Simulation summary

With PBE0, we obtain for monoclinic Mg1 Pb1 Sn2 Te4 in #10 a calculated band gap of 0.85 eV.

With hybrid DFT (HSE06), we obtain for orthorhombic Co1 Ni1 Ru2 Si4 Sr4 in #42 a calculated band gap of 0.00 eV.

With DFT (r2SCAN), we obtain for In2SbAsS6Se2 in P1 a calculated band gap of 2.03 eV.

Calculations on trigonal Bi1 P2 Y3 in #164 (at 2 GPa) with DFT (r2SCAN) yield a calculated band gap of 0.00 eV.

Calculations on CsRbAgBi in P21/m with revM11 yield a calculated band gap of 4.68 eV.

Calculations on trigonal Lu1 N2 Y1 in #164 (+1.2% biaxial strain in the (0001) plane) with SCAN0 yield a calculated band gap of 1.91 eV.

With WC, we obtain for tetragonal As1 In1 Mg1 Sn1 in #99 a calculated band gap of 0.00 eV.

Calculations on orthorhombic Ba2 Hf1 O1 S3 in #71 (+1% biaxial strain in the (001) plane, other dimensions held) with SCAN0 yield a calculated band gap of 3.55 eV.

Calculations on trigonal Hf3 Sn2 Ta1 in #164 (on the lattice of Ti3TaSn2) with revTPSS yield a calculated band gap of 0.00 eV.

With SCAN, we obtain for Ti3Si5C8 in P3m1 (remark: doubtful: the smearing may have much effect on the result) a calculated band gap of 1.46 eV.

Calculations on tetragonal Be1 Se5 Zn4 in #82 with DD-r2SCANH yield a calculated band gap of 3.12 eV.

With HISS, we obtain for monoclinic Cr1 Cs1 P2 S7 in #5 a calculated band gap of 3.45 eV.

Calculations on orthorhombic F8 Tl1 V1 in #38 (+2% uniaxial strain along [001]) with DFT (LDA) yield a calculated band gap of 1.57 eV.

Calculations on Sc2Si2O7 in Fd-3m (on the lattice of Sc2Ti2O7) with r2SCAN0 yield a calculated band gap of 6.16 eV.

Calculations on tetragonal Co3 Mn1 Ni2 Pd2 in #115 with hybrid DFT (HSE06) yield a calculated band gap of 0.00 eV.

With HLE17, we obtain for monoclinic Al3 As2 Ga5 P6 in #8 a calculated band gap of 2.16 eV.